Computed values

According to r2SCAN meta-GGA, Zn on Hf's site near the interface of amorphous HfO2 on amorphous InGa3Zn2O8 (0.9 Å into the amorphous HfO2 from interface 2, at a site bonded to 6 O) (remark: one site in one model; one charge is only metastable; the glass itself may hold the carrier; includes a wider rearrangement of the stack; involves a charge at which the stack's own anions bond to each other; not converged with the cell's size; the same calculation in HSE06 missed its lab check) has a trap energy ET − EV for the +2/0 transition, with respect to the a-InGa3Zn2O8 valence band of -0.27 eV and a trap energy ET − EV for the +1/0 transition, with respect to the a-InGa3Zn2O8 valence band of -0.62 eV.